DFT results

r2SCAN meta-GGA gives a v_{O}-Si_{Al} pair in corundum (Al2O3) (most stable configuration of each charge state) (remark: the supercell may bias an open shell's anisotropy; not checked against measurements) a lowest principal value of the elastic dipole (positive if it expands the crystal) (charge -2, Fermi level at the valence band top) of 3.7 eV, a middle principal value of the elastic dipole (positive if it expands the crystal) (charge -2, Fermi level at the valence band top) of 20.6 eV and a highest principal value of the elastic dipole (positive if it expands the crystal) (charge -2, Fermi level at the valence band top) of 37.3 eV. RPBE//rev-vdW-DF2 predicts that the reaction C2H4* → 2 CH2* on Ni-terminated δ-Ni2Si(100) (axes b < a < c) has an activation barrier from the adsorbed reactant of 2.01 eV and an energy of the transition state relative to the gas-phase reactant of 1.23 eV. r²SCAN on r²SCAN+rVV10 geometries gives a C atom (in CH3O; bonded to 3 H and O) of reacted SiPh(OMe)3 (split into C8H11O2Si (on O) and CH3O (on Si)) on amorphous SiO2 after drying, with 1.4 free OH/nm² and exposed, strained Si centers (at a coverage of 0.69/nm²) (remark: one small patch, and a learned potential made the glass; the surface is metastable, as it has a lower form; other products may be lower) a Bader charge of C (ground state) of 0.50 e, a Bader charge of C (with the core hole, counting its charge) of -0.57 e and an adsorbate's gain of Bader electrons with the core hole (which overstates the charge transfer) of 0.10. r²SCAN+rVV10 on rescaled rev-vdW-DF2 geometries gives a substitutional As impurity at a lattice site 3.7 Å beneath the (100) surface of Rh (remark: the same calculation in rev-vdW-DF2 missed its lab check on pure metals) a substitution energy (As taken from gaseous AsH3 minus 3/2 H2, Rh returned to solid Rh) of -0.69 eV. DFT-LDA predicts that wurtzite AlN with Ca on 8.33% of the cation sites and Ti on 8.33% of the cation sites ((0001) film at +2% biaxial strain, one quasi-random Al40Ca4Ti4N48 cell) (remark: not checked against measurements) has a lattice constant a of 3.225 Å and a lattice constant c of 4.884 Å. LC-ωPBE-D3(BJ)/SMD//B3LYP-D4 predicts that the aqueous cleavage of the Si-O bond of Si(OH)3-OAl(OH)3⁻ (a cluster model of a silicate of Al) by acid hydrolysis with H3O⁺ (3 further explicit waters, etchant at 1 mol/L, associative path) (remark: this method missed its lab check; includes the metal's uptake of water; the metal may hold too few waters; forms with a further bridge, which can be much lower, were left out) has a Gibbs energy of the reactant complex relative to the separated reactants (25 °C) of -19.3 kJ/mol, a Gibbs energy of the first intermediate relative to the separated reactants (adduct, 25 °C) of 51.0 kJ/mol, a Gibbs energy of the second transition state relative to the separated reactants (2 H transfers, 25 °C) of 62.6 kJ/mol, a Gibbs energy of the second intermediate relative to the separated reactants (adduct, 25 °C) of 52.1 kJ/mol and a Gibbs energy of the product complex relative to the separated reactants (25 °C) of 8.7 kJ/mol. harmonic transition-state theory on RPBE//rev-vdW-DF2 predicts that bond cleavage in adsorbed SiH3N(C(CH3)(NCH(CH3)2))(CH(CH3)2) yielding the adsorbates SiH2N(C(CH3)(NCH(CH3)2))(CH(CH3)2) and H on NiSi(111) with mixed Ni/Si termination (remark: the reactant is unbound in this method, so this means little) has a log10 of the forward rate constant in s⁻¹ (200 °C) of 9.3, a log10 of the forward rate constant in s⁻¹ (300 °C) of 9.9 and a log10 of the forward rate constant in s⁻¹ (400 °C) of 10.3. scalar-relativistic r²SCAN gives an isolated system of one neutral silver atom and one neutral antimony atom (putative electronic ground state) a highest occupied orbital energy (2.4 Å apart) of -5.32 eV. RPBE//rev-vdW-DF2 predicts that TaCp(NH)(CO) adsorbed on N-terminated ε-TaN(10-11) (remark: the same calculation in rev-vdW-DF2 missed its lab check) has a formation energy (against Ta(s), CH4(g), H2O(g), NH3(g) and H2(g)) of 5.19 eV. HSE06 hybrid DFT gives monoclinic (P21/c) HfO2 with Lu on 12.5% of the cation sites and compensating vacancies on 3.12% of the O sites (stress-free, one quasi-random Hf28Lu4O62 cell) a mean static permittivity (at fixed strain) of 16.3, a lowest principal static permittivity (at fixed strain) of 14.1, a middle principal static permittivity (at fixed strain) of 16.7 and a highest principal static permittivity (at fixed strain) of 18.1. transition-state theory with Eckart tunneling on r²SCAN-D4//ωB97X-D3(BJ) predicts that the gas-phase silylation MoH2Cp2 + SiH4 → MoH(SiH3)Cp2 + H2 (remark: not checked against measurements) has a log10 of the rate constant in cm³ molecule⁻¹ s⁻¹ (100 °C, high-pressure limit) of -39.5, a log10 of the rate constant in cm³ molecule⁻¹ s⁻¹ (200 °C, high-pressure limit) of -34.1, a log10 of the rate constant in cm³ molecule⁻¹ s⁻¹ (300 °C, high-pressure limit) of -30.5 and a log10 of the rate constant in cm³ molecule⁻¹ s⁻¹ (400 °C, high-pressure limit) of -28.0. PBE0-D3(BJ) predicts that gaseous Pb(OtBu)4 has a Pb-O distance (centre to ligand) of 2.064 Å, an intrinsic atomic orbital charge on the central Pb of 1.56 e and a Bader charge on the central Pb of 2.03 e.